Calculated properties

With r2SCAN on HSE06 geometries, we obtain for the As–H complex (As_Si–Hᵢ) in alpha-quartz silicon dioxide (charge -1, spin 1/2, about C1 symmetry, nucleus: Si with 4 O at 1.58 to 1.63 Å, 2.94 Å from the atom with the most spin) (remark: this charge is never the stable one; the isotropic part lacks core polarization) a ²⁹Si a_iso of -25.5 MHz and an anisotropic HF interaction constant b for ²⁹Si (defined by A∥ = a + 2b) of -1.99 MHz. Calculations on the gas-phase dissociation RuCpEt(CO) → RuCpEt + CO with B2GP-PLYP-D3(BJ)//ωB97X-D3(BJ) (remark: not checked against measurements) yield a BDE at 0 K of 2.47 eV. Calculations on a free-standing [100] NW (diameter 0.8 nm) of copper dialuminide in I4/mcm (longitudinal transport at 300 K, one 21-atom Al₁₄Cu₇ unit per period) with RPBE on rescaled r2SCAN geometries (remark: not checked against measurements) yield a Sharvin conductance of 4.70 G₀, a ballistic Landauer conductance per cross-sectional area G/A of 0.695 ×10¹⁵ S/m², a ballistic G/A as a fraction of the bulk value of 0.737 and a bulk-normalized conductivity (CRTA, same τ as bulk) of 0.551. Calculations on an isolated pair of neutral Cs and La atoms (lowest electronic state found) with scalar-relativistic r2SCAN yield a highest occupied one-electron energy level at an internuclear separation of 2.4 Å of -2.72 eV, a highest occupied one-electron energy level at an internuclear separation of 2.6 Å of -2.73 eV, a highest occupied one-electron energy level at an internuclear separation of 2.8 Å of -2.00 eV, a highest occupied one-electron energy level at an internuclear separation of 3 Å of -1.93 eV and a highest occupied one-electron energy level at an internuclear separation of 3.25 Å of -2.61 eV. Calculations on the reaction [C6H13S]* + Ru(tmm)(CO)3 → [C6H13S]Ru(tmm)(CO)2* + CO (Ru(tmm)(CO)3 = tricarbonyl(trimethylenemethane)ruthenium) at a full inhibitor layer of hexanethiol (bound by HexSH → C6H13S* + ½ H2; 5.6 per nm²) on TiN (100), bare (1.78 nm² periodic slab model) with rev-vdW-DF2//r2SCAN+rVV10 (remark: not checked against measurements; from a constrained structure, not a true saddle) yield an ETS relative to the separated reactants of 6.70 eV. With DFT-r2SCAN, we obtain for the 12 O atoms (those within 4 Å of the defect) at an O vacancy (charge 0; the missing O was bonded to 4 In; nearest metals In at 2.0 Å, In at 2.1 Å, In at 2.5 Å, In at 2.5 Å and Ga at 3.5 Å) in amorphous InGaZnO4 of low density (5.53 g/cm³) (remark: not checked against measurements; a learned potential made the glass) a site-averaged initial-state O 1s CLBE shift relative to the same sites without the defect of 0.03 eV. Calculations on the gas-phase reaction Ni(dmap)2 → NiH(dmap) + CH3N(CH3)CH2C(CH3)O (dmap: 1-dimethylamino-2-propoxide) with ωB97M(2)//PBE0-D3(BJ) (remark: not checked against measurements; far from the other functionals; a ground state's spin is unsure) yield a heat of reaction, ΔH, at 298 K of 287.5 kJ mol⁻¹. With ωB97X-D3(BJ), we obtain for the reactant complex of the gas-phase oxidative addition Co(CH2CHCH2)(CO)2 + SiH2Cl2 → Co(CH2CHCH2)(SiH2Cl)Cl(CO)2 (singlet) an entropy relative to the separated reactants at 298 K and 1 bar of -185.4 J/(mol K), a length of the additional Co-H bond between the two reactants of 1.50 Å, a Mayer bond order (MBO) of the additional Co–H bond linking the reactants of 0.54 and a Hirshfeld charge of the first reactant fragment of 0.15 e. Calculations on Oᵢ diffusion in titanium monosilicide in Pnma (fastest direction: [010]) with r2SCAN + harmonic transition-state theory (remark: not checked against measurements; most of the impurity would be trapped at vacancies, so a measured diffusivity would be lower) yield a log10 diffusivity (m²/s, T = 100 °C) of -15.5, a log10 diffusivity (m²/s, T = 400 °C) of -11.5, a log10 diffusivity (m²/s, T = 800 °C) of -9.7, a diffusion Ea (local Arrhenius slope, 400 °C) of 0.65 eV and a log₁₀[D₀/(m² s⁻¹)] at 400 °C of -6.7. With r2SCAN+rVV10, we obtain for the reaction PH3 → PH2* + H* (with the H going to the surface's O) on amorphous HfO₂ with 6.7 OH/nm² (1.19 nm² periodic slab model) (remark: one patch of a glass that a learned potential made; other bonds change too) a Bader charge on the reacting Hf atom in the transition state of 2.66 e, a Bader charge on the reacting O atom in the transition state of -1.27 e, a Bader charge on the reacting P atom in the transition state of 0.64 e and a Bader charge on the reacting H atom in the transition state of 0.41 e. With ωB97M(2)//PBE0-D3(BJ), we obtain for the gas-phase reaction SnH3(NH2) → SnH3 + NH2 (remark: not checked against measurements) a bond dissociation enthalpy (BDE) at 298 K of 315.1 kJ mol⁻¹. With DFT-r2SCAN, we obtain for S on the Si site at the (112)[11̄0] symmetric tilt grain boundary in C11b MoSi₂ (lowest-energy site, one solute atom per 0.82 nm²) a closest S-Si separation at the solute atom of 2.12 Å, a closest S-Mo separation at the solute atom of 2.47 Å, a q_Bader of the S solute of -1.28 e and a volume of the Voronoi polyhedron around the S solute of 14.3 Å3. With DFT-PBEsol, we obtain for randomly distributed C interstitials in cobalt disilicide in Fm3̄m (defect-to-lattice-site ratio 12.1:100, DFT site search used to set the initial position) (remark: the interstitials may not be on their most stable site; the lattice partly rebuilt itself on relaxing; some light atoms bonded to each other; not fully relaxed) an rms displacement u_rms of atoms from their lattice sites of 0.33 Å, a largest principal strain against the perfect crystal at equal volume (in any cell, uncertain by up to 2 points) of 2.2 %, a mean number of silicon neighbours around an interstitial of 2.5 and a mean number of cobalt neighbours around an interstitial of 2. Calculations on the P–O complex (P_Ge–Oᵢ) in zinc-blende GeSi in F4̄3m (an ordered alloy, charge -1, atom: P with 4 Si at 2.28 to 2.39 Å and 1 O at 2.59 Å, part of the defect) with r2SCAN ΔSCF (remark: such values missed their lab check, which had only other elements; one k-point can split like atoms by about 0.3 eV) yield a P 2p binding energy minus that of phosphorus substituting for germanium in charge state +1 of -1.32 eV, an initial-state contribution to the P 2p core-level shift relative to substitutional P on the Ge site in charge state +1 of -1.32 eV and a P 2p XPS shift due to final-state effects (referenced to phosphorus substituting for germanium in the +1 charge state) of 0.00 eV. Calculations on the unimolecular decomposition of ReO₂Cl(g) to ReOCl(g) and O(g) with r2SCAN-D4//ωB97X-D3(BJ) (remark: not checked against measurements) yield a BDE at 0 K of 7.01 eV. With r2SCAN+rVV10, we obtain for HCl-covered Si(100), 0.8 molecules/nm² adsorbed on the clean p(2×2) buckled-dimer reconstruction (in-plane supercell area: 1.18 nm2) an average Bader charge, before surface modification, on surface Si atoms that receive 1 added Cl of -0.35 e, a post-modification mean Bader charge of surface Si bound to 1 added Cl of 0.63 e, a pre-modification average Si–Si back-bond distance (bonds that remain unbroken) at surface Si sites that bind 1 added Cl of 2.334 Å and a final mean length of surviving Si–Si back bonds at surface Si coordinated by 1 added Cl of 2.376 Å.